First-principles data

rhombohedral Cr2CaB2O7 (R-3c, #167) by PBE+U => E_form -2.59 eV per atom